First-principles data

## Al4CdO8Zn (space group F-43m, No. 216), neutral Cd-on-Al antisite, 28 atoms per supercell
PBEsol results
remark: doubtful
total spin magnetic moment of the cell: 0.475 μ_B
maximum local spin moment: 0.097 μ_B

## h-BN-type magnesium oxide, neutral Mg vacancy, 32 atoms per supercell
mBJ results
total spin magnetic moment of the cell: 2 μ_B
maximum local spin moment: 0.562 μ_B

## beryllium bromide (space group C2/c, No. 15), substitutional Ag impurity at the Be site, 1/10 substitution
r2SCAN results
total spin magnetic moment of the cell: 1 μ_B
maximum local spin moment: 0.267 μ_B

## GeSi11 (space group Cm, No. 8), neutral Si vacancy (site 11 of 11), 36 atoms per supercell
SCAN results
remark: doubtful: the moment doesn't fit the electron count, so bands are partly filled on this k-mesh
total spin magnetic moment of the cell: 0.500 μ_B
maximum local spin moment: 0.141 μ_B

## Mg3S6SeZn4 (space group P1, No. 1), neutral Zn vacancy (site 1 of 4), 28 atoms per supercell
PBEsol results
remark: doubtful: the moment doesn't fit the electron count, so bands are partly filled on this k-mesh
total spin magnetic moment of the cell: 0.775 μ_B
maximum local spin moment: 0.170 μ_B

## GeO4Si (space group P21212, No. 18), substitutional Al impurity at the Ge site, 1/4 substitution
PBE results
remark: doubtful: the moment doesn't fit the electron count, so bands are partly filled on this k-mesh
total spin magnetic moment of the cell: 0.874 μ_B
maximum local spin moment: 0.079 μ_B

## HfO8Ti3 (space group Cm, No. 8), substitutional Nb impurity at the Ti site (site 1 of 3), 16.7% Nb doping
HSE06 results
remark: doubtful
total spin magnetic moment of the cell: 0.001 μ_B
maximum local spin moment: 0.001 μ_B

## barium titanate (space group Pmm2, No. 25), substitutional Nb impurity at the Ti site, -1% equibiaxial strain parallel to (100), Nb doping level 25%
PBE0 results
remark: doubtful
total spin magnetic moment of the cell: 0.250 μ_B
maximum local spin moment: 0.050 μ_B